FeCr3W2 [Amm2, #38], using the W2Cr3Mo cell parameters / DFT-PBEsol / magnetic moment: 0.37 μB per atom
Al2Co2LaB [P4/mmm, #123] / DFT-PBEsol / magnetic moment: 0.18 μB per atom
MnC2 [P6/mmm, #191], using the MnB2 cell parameters / DFT-PBEsol / magnetic moment: 0.00 μB per atom
CrRbKH5 [Pmmm, #47] / r2SCAN+SOC (remark: not the ground state) / magnetic moment: 0.38 μB per atom
Co3NiMn4 [Im-3m] / DFT-r2SCAN / magnetic moment: 2.14 μB per atom
Ru5Al2 [R-3m], on the lattice of Fe5Al2 / DFT-r2SCAN / magnetic moment: 0.32 μB per atom
Mn3ZnTe4 [R3m, #160] / DFT-HSE06 (remark: not the ground state) / magnetic moment: 1.88 μB per atom
InFe2B2 [Cmmm, #65] / vdW-DF / magnetic moment: 0.00 μB per atom
GaAl2Mn6V3 [Immm, #71] / DFT-PBEsol (remark: doubtful) / magnetic moment: 0.49 μB per atom
Pt2Ti2Mg [Immm, #71], using the MgSc2Pt2 cell parameters / DFT-HSE06 / magnetic moment: 0.47 μB per atom
Co5NiTi [P4/mmm, #123] / DFT-r2SCAN (remark: doubtful) / magnetic moment: 1.16 μB per atom
RuLiBr6 [R-3, #148] / TASK (remark: not the ground state) / magnetic moment: 0.38 μB per atom
InFe2Sc [Fm-3m, #225] / DFT-PBEsol / magnetic moment: 0.81 μB per atom
Ta2MnO6 [C2/m, #12] / PBEsol+U / magnetic moment: 0.56 μB per atom
NiSr2BaSi2O8 [P-3m1, #164] / r2SCAN+rVV10 / magnetic moment: 0.14 μB per atom
VTiI6 [P-31m, #162], using the ZrVI6 cell parameters / DFT (LDA) / magnetic moment: 0.34 μB per atom